| formula | case | theory | remark | result |
|---|---|---|---|---|
| calcium- and hafnium-codoped wurtzite AlN, with 8.33% and 8.33% of cation sites occupied, respectively | (0001) film, -1% epitaxial strain, one Al40Ca4Hf4N48 SQS supercell, single-domain state | DFT-r2SCAN | not checked against measurements | elastic constant C11 343 GPa; elastic constant C12 147 GPa; elastic constant C13 118 GPa; elastic constant C33 314 GPa; elastic constant C44 96 GPa |
| 12.5% Ce-substituted polar orthorhombic HfO2 (space group Pca21), clustered dopant configuration | cell and ions relaxed to zero stress, Hf28Ce4O64 cell, single-domain state, 1 along the long axis, 3 along P measured from the fluorite phase | DFT (LDA) | not checked against measurements | elastic constant C11 395 GPa; elastic constant C22 405 GPa; elastic constant C33 392 GPa; elastic constant C23 146 GPa; elastic constant C13 139 GPa; elastic constant C12 166 GPa |